Calculations on interstitial H in Ta2C (space group P-3m1) (under 1 bar of H2, if no compound forms) with r²SCAN (remark: not checked against measurements) yield a log10 of the solubility in H atoms per host atom (400 °C) of -2.4 and a log10 of the solubility in H atoms per host atom (800 °C) of -2.8. Calculations on an interstitial H atom in hexagonal NbN (space group P$\bar{6}$m2) (p(H$_2$) = 1 bar, compound formation neglected) with PBEsol on rescaled r²SCAN geometries (remark: not checked against measurements) yield a log10 of the solubility in H atoms per host atom (100 °C) of -14.1, a log10 of the solubility in H atoms per host atom (400 °C) of -9.5 and a log10 of the solubility in H atoms per host atom (800 °C) of -7.5. With r²SCAN, we obtain for an interstitial H atom in tetragonal RuO$_2$ (space group P4$_2$/mnm) (p(H$_2$) = 1 bar, compound formation neglected) (remark: not checked against measurements; run without spin, though r2SCAN would give the crystal moments) a log10 of the solubility in H atoms per host atom (400 °C) of -2.5 and a log10 of the solubility in H atoms per host atom (800 °C) of -2.9. With PBEsol on rescaled r²SCAN geometries, we obtain for the H–vacancy complex in cubic Pd (space group Fm$\bar{3}$m) (vacancies in thermal equilibrium, H$_2$ partial pressure of 1 bar, neglecting compound formation) (remark: not checked against measurements; run without spin, though r2SCAN would give the crystal moments) a log10 of the solubility in H atoms per host atom (100 °C) of -15.3, a log10 of the solubility in H atoms per host atom (400 °C) of -9.6 and a log10 of the solubility in H atoms per host atom (800 °C) of -6.9.